DFT results

Compound; System; Functional; Remark; Result
cubic Y₂O₃; cobalt-on-yttrium substitution (CoY), charge -2, spin 1, on the Y site with 6 O at a mean 2.28 Å, about C1 symmetry, nucleus: Y with 6 O at 2.21 to 2.36 Å, 3.26 Å from the atom with the most spin; r²SCAN on HSE06 geometries; "hardly checked against measurements for such a metal; the isotropic part lacks core polarization"; "⁸⁹Y Fermi contact coupling a_iso 1.94 MHz; axial component b of the ⁸⁹Y hyperfine tensor (where A∥ = a + 2b) 0.36 MHz"
zinc-blende InP; complex formed by a phosphorus vacancy and a carbon-on-phosphorus substitution (VP–CP), in its lowest form at each charge; HSE06; -; "E_f(strained) − E_f(unstrained) for q = +2 at EF = E_VBM, hydrostatic ΔV/V0 = -1.5% 14 meV; E_f(strained) − E_f(unstrained) for q = +2 at EF = E_VBM, hydrostatic ΔV/V0 = +1.5% -23 meV; change in defect formation energy at -2% biaxial strain in the (001) plane, most favorable orientation, charge state +2, Fermi level at the VBM 112 meV; change in defect formation energy at +2% biaxial strain in the (001) plane, most favorable orientation, charge state +2, Fermi level at the VBM 158 meV; change in defect formation energy at -1% strain under uniaxial stress along [110] for charge state +2, most favorable orientation, Fermi level at the VBM 99 meV; change in defect formation energy at +1% strain under uniaxial stress along [110] for charge state +2, most favorable orientation, Fermi level at the VBM 32 meV"